DFT results

* Ba4IrO6 [R-3c, No. 167]: DFT (PBEsol) net magnetic moment μ 0.09 Bohr magnetons per atom
* Al2Ga2NP3 [Cm, No. 8]: r2SCAN meta-GGA hole effective mass (harmonic mean over directions) 0.289 m0
* FeNb2S6 [Cm, No. 8], uniaxial strain ∥ [010]: -0.8%: rVV10 E_strained − E_unstrained 0.508 meV atom⁻¹, uniaxial normal stress (compression negative) -1.090 GPa
* CaRuNi3O8 [R-3m], on the lattice of BaRuNi3O8: SOGGA11 density of states N(E) averaged over approximately EF ± 0.4 eV 0.580 states/eV per atom, spin polarization near the Fermi level 19.29 %, maximum atom-resolved spin moment 1.360 Bohr magnetons